crystal & space group & functional & volume [Å³ per atom] \\
\hline
CuPt$_2$B & Imma, no. 74 & PET-MAD-S 1.6 (machine-learned potential) & 12.6 \\